Simulation summary

ordered Ta₀.₅Nb₂.₅N₅ (Cm) by PBE (remark: doubtful: it includes the strain energy of another functional's geometry) => ΔH_mix relative to Ta₃N₅ (Cmcm) and Nb₃N₅ (Cmcm) 0.705 meV atom⁻¹
TaNb₂N₅ (Cmc2₁) by PBEsol => ΔH_mix relative to Ta₃N₅ (Cmcm) and Nb₃N₅ (Cmcm) 2.124 meV atom⁻¹, directionally averaged hole effective mass (harmonic mean) 0.532 m₀
Ta₂NbN₅ (Cmc2₁) by PBEsol => ΔH_mix relative to Ta₃N₅ (Cmcm) and Nb₃N₅ (Cmcm) -0.702 meV atom⁻¹, directionally averaged hole effective mass (harmonic mean) 0.547 m₀